Y₄IrZn₃ (space group P4/mmm, tetragonal) / DFT (r2SCAN) / zz component of the Ir electric-field-gradient tensor in its principal axis system -1.71 ×10²¹ V/m² / EFG asymmetry parameter η at the Ir site 0.00 / magnitude of C_Q(Ir) 33.8 MHz / highest NQR transition frequency for Ir 16.9 MHz
La₅IrGe₂N (space group Cmc2₁, orthorhombic) / DFT (r2SCAN) / zz component of the Ir electric-field-gradient tensor in its principal axis system -35.4 ×10²¹ V/m² / EFG asymmetry parameter η at the Ir site 0.26 / magnitude of C_Q(Ir) 699 MHz / highest NQR transition frequency for Ir 354 MHz
SrAu2Si (space group Cmcm) / DFT (r2SCAN) / zz component of the Au electric-field-gradient tensor in its principal axis system -22.0 ×10²¹ V/m² / EFG asymmetry parameter η at the Au site 0.54
Y2Pt (space group Pnma) / DFT (r2SCAN) / zz component of the Pt electric-field-gradient tensor in its principal axis system 15.9 ×10²¹ V/m² / EFG asymmetry parameter η at the Pt site 0.50
TaPtSi (space group Pnma, orthorhombic) / DFT (r2SCAN) / zz component of the Pt electric-field-gradient tensor in its principal axis system -5.74 ×10²¹ V/m² / EFG asymmetry parameter η at the Pt site 0.40
Y₂NiAuAl₄ (space group Amm2, orthorhombic) / DFT (r2SCAN) / zz component of the Au electric-field-gradient tensor in its principal axis system 15.7 ×10²¹ V/m² / EFG asymmetry parameter η at the Au site 0.12
Y₃Pt₈Au (space group R3m, rhombohedral) / DFT (r2SCAN) / zz component of the Au electric-field-gradient tensor in its principal axis system -1.36 ×10²¹ V/m² / EFG asymmetry parameter η at the Au site 0.00 / magnitude of C_Q(Au) 18.0 MHz / highest NQR transition frequency for Au 8.98 MHz
CsAuBr₄ (space group C2/c, monoclinic) / r2SCAN+rVV10 / zz component of the Au electric-field-gradient tensor in its principal axis system 4.47 ×10²¹ V/m² / EFG asymmetry parameter η at the Au site 0.56
Y2Ir2Ag (space group Immm) / DFT (r2SCAN) / zz component of the Ir electric-field-gradient tensor in its principal axis system 20.6 ×10²¹ V/m² / EFG asymmetry parameter η at the Ir site 0.90 / magnitude of C_Q(Ir) 407 MHz / highest NQR transition frequency for Ir 229 MHz
Hg₃GeO₂F₆ (space group P-3m1, trigonal) / r2SCAN+rVV10 / zz component of the Hg electric-field-gradient tensor in its principal axis system -50.8 ×10²¹ V/m² / EFG asymmetry parameter η at the Hg site 0.20 / magnitude of C_Q(Hg) 475 MHz / highest NQR transition frequency for Hg 239 MHz
AgBiMgTe₃ (space group P2₁/m, monoclinic) / r2SCAN+rVV10 / zz component of the Ag electric-field-gradient tensor in its principal axis system 14.4 ×10²¹ V/m² / EFG asymmetry parameter η at the Ag site 0.51 / zz component of the Bi electric-field-gradient tensor in its principal axis system -17.1 ×10²¹ V/m² / EFG asymmetry parameter η at the Bi site 0.14 / magnitude of C_Q(Bi) 175 MHz / highest NQR transition frequency for Bi 29.0 MHz
NiPtZnAl (space group P4mm) / DFT (r2SCAN) / zz component of the Pt electric-field-gradient tensor in its principal axis system 8.84 ×10²¹ V/m² / EFG asymmetry parameter η at the Pt site 0.00